thallium selenide Tl₂Se₅ (C2/m, monoclinic) / HSEsol / theoretical direct gap Eg^dir 0.76 eV / theoretical energy gap including spin-orbit interaction 0.61 eV / crystal density 7.06 g/cm3 / E_compound − E_competing phases 31 meV/atom
Ca4RhIn (C2/c), (11-1) surface / DFT (r2SCAN) / surface energy per unit area 0.6 J/m²
thortveitite-type Mg₂P₂O₇ / hybrid DFT (HSE06) / valence band complexity factor Nv*K* from HSE06 1.3 / minimum effective mass of holes over all directions at the HSE06 level 1.60 m_0 / mh* in the heaviest direction (HSE06) 10.36 m_0 / smallest HSE06-calculated vertical energy distance from the hole band to the next band near the VB edge 0.22 eV / assured HSE06 complexity factor for holes 1.3 / assured hole DOS mass mdh calculated with the HSE06 hybrid functional 2.60 m_0
Hg(OH)F (P2₁2₁2₁, orthorhombic) / hybrid DFT (HSE06) / DIBL of the nFET 44 mV/V / longitudinal electron mobility μn in the channel 28.8 cm² V⁻¹ s⁻¹ / 1/τ_POP of channel electrons 151.1 per ps / subthreshold swing (SS) of the n-channel transistor 69 mV per decade